DFT results

With r2SCAN+rVV10 with HSE06 band edges, we obtain for an As_S center in ZrS3 (#11) (lattice site 2e (0.03, 0.25, 0.83), growth environment where the defect forms most readily) a formation energy at the VBM for charge state +3 of -0.12 eV, a formation energy at the VBM for charge state +2 of -0.08 eV, a formation energy at the VBM for charge state +1 of 0.41 eV, a formation energy at the VBM for charge state 0 of 1.43 eV and a formation energy at the VBM for charge state -1 of 2.75 eV.
With r2SCAN with HSE06 band edges, we obtain for Pm on Mg's site in geikielite (MgTiO3) (R-3) (remark: further charges may be stable) a luminescence band width at room temperature for capture of a hole by the defect with charge 0 of 0.67 eV.
Calculations on the (001) double perovskite OsInCa2O6 surface (top layer O, then 2 Ca, from the bulk band edges) with r2SCAN yield an ionisation energy of 3.5 eV.
With HSE06, we obtain for the B_Ge–Bi_Ge complex in Ge a binding energy of the complex (B_Ge[-1] + Bi_Ge[+1] ⇌ (B_Ge-Bi_Ge)[0], > 0 is attractive) of 0.41 eV.
Calculations on interstitial Zr in Fr2ZrW3O12 (C2) with HSE06 yield an ε(+4/+3) − Ev of 2.95 eV and an Ec − ε(+4/+3) of 1.44 eV.
With r2SCAN with HSE06 band edges, we obtain for a V_S center in Na3AsS3 (#198) a luminescence band width at room temperature for capture of a hole by the defect with charge 0 of 0.49 eV.
Calculations on interstitial O in BaY2O4 (Pnma) with r2SCAN with HSE06 band edges (remark: further charges may be stable) yield a ZPL energy for hole capture by the -1 charge state of 2.62 eV, an E_rel (h⁺ capture at q = -1) of 1.97 eV, an average phonon energy for hole capture in charge state -1 of 33 meV, a S (Huang–Rhys, lower bound) for h⁺ capture at q = -1 of 59.4 and a classical barrier height Eb for nonradiative h⁺ capture at q = -1 of 0.05 eV.
With r2SCAN+U, we obtain for W2Y5O12 (#12) a ΔEf of -3.4 eV/atom.
Calculations on the C_O–Ge_In complex in bixbyite In2O3 with HSE06 (remark: the host may rearrange around C_O–Ge_In(+5); C_O–Ge_In(+5) may not be converged; the host may rearrange around C_O(+4)) yield a binding energy of the complex (C_O[+4] + Ge_In[+1] ⇌ (C_O-Ge_In)[+5], > 0 is attractive) of -0.37 eV.
Calculations on the (100) CaO surface (top layer CaO, then CaO, from the bulk band edges) with HSE06 yield an ionisation energy of 5.0 eV.
With r2SCAN+rVV10, we obtain for MnF5 (#4) a total magnetic moment per atom of 0.3 Bohr magnetons per atom.
Calculations on Co2Te2BrCl (#25) with r2SCAN+rVV10 yield a calculated single-layer band gap of 0.09 eV, a calculated smallest direct gap of the isolated layer of 0.10 eV and a calculated SOC-included band gap Eg of the monolayer of 0.08 eV.
With r2SCAN+rVV10 with HSE06 band edges, we obtain for a H_i center in GaSb (under the most favorable growth conditions for the defect) a defect formation energy with EF halfway between the VBM and CBM of 2.00 eV.
With r2SCAN, we obtain for a statistically disordered mixed crystal of Ca2Ru1.5Sb0.5O7 (#227) a heat of mixing of 9.8 meV per atom, an interaction parameter of mixing Ω_mix of 0.286 eV per shared site, a calculated density of 5.01 g/cc and a (V − V_Vegard)/V_Vegard of 0.2 %.
With r2SCAN+rVV10, we obtain for a statistically disordered mixed crystal of Co0.048Hf0.952Se2 (#164) a mean separation between nearest-neighbor hafnium and selenium atoms of 2.67 Å and a mean separation between nearest-neighbor cobalt and selenium atoms of 2.49 Å.
Calculations on the (20-1) Pb2SO4F2 surface (#15) (top layer O2F, then Pb, from the bulk band edges) with r2SCAN yield a conduction band minimum below the vacuum level of 2.3 eV.